Cd7P10 in Fdd2 by r2SCAN => energy above the convex hull 21 meV atom⁻¹, cohesive energy Ec 2.60 eV per atom, theoretical density 4.90 g/cm3
RbGeVI6 in P312 by r²SCAN+U+rVV10 shifted to the HSE06 gap => calculated absorption onset relative to the band gap 0.03 eV, direct-transition absorption onset at α = 10 × 10⁴ cm⁻¹ 1.43 eV, α_dir(589 nm) 5.4 per μm, η_max of an ideal 0.5 μm thick solar cell (direct transitions only) 28.3 %
tetragonal AuInS2 in I-42m by r²SCAN+rVV10 => C11 43.1 GPa, C12 38.8 GPa, C13 12.5 GPa, C33 44.5 GPa, C44 1.9 GPa, C66 44.0 GPa
monoclinic Y2O2(O2) in C2/m by r2SCAN => Y 4d orbital occupancy per atom 1.2, centre of gravity of the occupied Y 4d states with respect to the top of the valence band -2.61 eV, O 2p orbital occupancy per atom 4.7, centre of gravity of the occupied O 2p states with respect to the top of the valence band -2.40 eV